crystal, space group, case, theory, remark, result
cadmium selenide (100) [F-43m] on top of Ba3P4(110) [Fdd2], -, -, r2SCAN+rVV10 with HSE06 band edges, -, VBM of the film relative to the substrate -1.03 eV; CBM of the film relative to the substrate -0.709 eV
Ir3Hf on a-ZrO2, -, -, r²SCAN, a learned potential made the glass, metal work function after separation from the dielectric 4.09 eV; unrelaxed W_sep 3.14 J/m2
film of zirconium germanate (001) [I4_1/a] on GeAsSe(001) [Pnna], -, -, r2SCAN+rVV10, -, work of separation per unit area 0.492 J/m2; smallest cross-interface atomic separation 2.99 angstrom; interface dipole potential 0.735 eV
Zr6Al2O, Fm-3m, (331) facet, r²SCAN, -, specific surface energy 1.87 J/m2
Pt3Be on a-ZrO2, -, -, r2SCAN with HSE06 band edges, a learned potential made the glass; doubtful, Φ_Bp 2.95 eV
Fe3CoSi8, C2/m, -, r²SCAN, -, maximum atomic magnetic moment μ_max 0.55 μ_B; spontaneous magnetization 0.08 T; magnitude of the spin polarization at the Fermi level 99 %; energy change from FM to the most stable non-FM ordering 7 meV per magnetic atom
film of lithium hydride (100) [Fm-3m] on lithium cobalt oxide (10-14) [R-3m], -, -, r2SCAN+rVV10, -, work of separation per unit area 2.26 J/m2; smallest cross-interface atomic separation 1.62 angstrom; interface dipole potential -1.27 eV
titanium aluminide deposited on In2AsP(001), -, -, r²SCAN, -, interface energy per unit area 0.134 J/m2
film of yttrium nitride (100) [Fm-3m] on aluminum arsenate (01-12) [P3_121], -, -, r2SCAN+rVV10, -, smallest cross-interface atomic separation 1.87 angstrom
amorphous SiO2/HfO2 stack with an oxide layer whose cations are 75% dysprosium and 25% zirconium, -, -, r²SCAN, a learned potential made the glass, thickness increment Δt 2.55 angstrom; relative energy per cation (crystalline oxide = 0) -0.005 eV
Zn3Mn2O5, Cmc2_1, face: (1 0 0), r²SCAN, -, (100) surface energy (lowest-energy termination) 1.12 J/m2
P6322 Ni3N(10-11) on F-43m CuI(110), -, -, r2SCAN+rVV10 with HSE06 band edges, this method failed a lab check: a barrier's change between two metals on one substrate, Φ_Bn 1.66 eV; Φ_Bp 0.895 eV